[r2SCAN+U] Mn5Fe4O12 (space group No. 2): shear modulus = 59 GPa, Young's modulus = 157 GPa
[r2SCAN] Co2Sn3S3 (space group No. 148): shear modulus = 68 GPa, Young's modulus = 167 GPa
[r2SCAN] Zn3Al2Te6 (space group C2): shear modulus = 22 GPa, Young's modulus = 56 GPa
[r2SCAN] SrNi2Ir3 (space group No. 191): shear modulus = 87 GPa, Young's modulus = 226 GPa
[r2SCAN+rVV10] LaPt3As (space group No. 129): shear modulus = 65 GPa, Young's modulus = 172 GPa
[r2SCAN] Lu12Ta3WO28 (space group P1): shear modulus = 70 GPa, Young's modulus = 182 GPa
[r2SCAN+rVV10] CdZnS2 (space group No. 115): shear modulus = 23 GPa, Young's modulus = 63 GPa
[r2SCAN+rVV10] alpha-selenium dioxide: shear modulus = 15 GPa, Young's modulus = 38 GPa
[r2SCAN] LaVO4 (space group P21/c): shear modulus = 42 GPa, Young's modulus = 112 GPa
[r2SCAN] La2Cu3 (space group Cmcm): shear modulus = 14 GPa, Young's modulus = 38 GPa
[r2SCAN] La3RhSe2 (space group I4/mmm): shear modulus = 31 GPa, Young's modulus = 81 GPa
[r2SCAN+rVV10] BiSb2 (space group No. 164): shear modulus = 24 GPa, Young's modulus = 60 GPa
[r2SCAN+rVV10] Li3GdI3Br3 (space group No. 146): shear modulus = 12 GPa, Young's modulus = 30 GPa
[r2SCAN] Ti3C2Sb (space group No. 194): shear modulus = 97 GPa, Young's modulus = 245 GPa
[r2SCAN] Ru2VIn (space group Fm-3m): shear modulus = 101 GPa, Young's modulus = 265 GPa
[r2SCAN] YPd2Ga (space group No. 62): shear modulus = 35 GPa, Young's modulus = 95 GPa
[r2SCAN] Ca3LaP3 (space group No. 161): shear modulus = 33 GPa, Young's modulus = 81 GPa
[PBEsol] CuAl2-type dichromium boride: shear modulus = 200 GPa, Young's modulus = 495 GPa
[r2SCAN] Dy3Ni2B2N3 (space group No. 139): shear modulus = 119 GPa, Young's modulus = 297 GPa
[r2SCAN] CoPtBe2 (space group No. 225): shear modulus = 119 GPa, Young's modulus = 294 GPa
[r2SCAN] Ti2NiAl3 (space group No. 123): shear modulus = 86 GPa, Young's modulus = 213 GPa
[r2SCAN] TiVB4 (space group No. 191): shear modulus = 262 GPa, Young's modulus = 598 GPa
[r2SCAN] UZrC2 (space group No. 166): shear modulus = 118 GPa, Young's modulus = 287 GPa
[r2SCAN] VCr2Si (space group No. 131): shear modulus = 160 GPa, Young's modulus = 395 GPa
[r2SCAN] MnFe14Si (space group No. 221): shear modulus = 84 GPa, Young's modulus = 216 GPa
[r2SCAN] GdIr3B2 (space group No. 191): shear modulus = 142 GPa, Young's modulus = 362 GPa
[PBEsol] B2 ScZn: shear modulus = 49 GPa, Young's modulus = 122 GPa
[r2SCAN] Sc8CoNi2 (space group No. 12): shear modulus = 32 GPa, Young's modulus = 85 GPa
[r2SCAN+rVV10] LiLaSb (space group P4/nmm): shear modulus = 29 GPa, Young's modulus = 72 GPa
[r2SCAN] Mn2RhSe4 (space group No. 12): shear modulus = 25 GPa, Young's modulus = 67 GPa
[r2SCAN+rVV10] BaSrAu2Bi2 (space group P-3m1): shear modulus = 26 GPa, Young's modulus = 66 GPa
[r2SCAN] Hf15AgGe16 (space group Cm): shear modulus = 58 GPa, Young's modulus = 151 GPa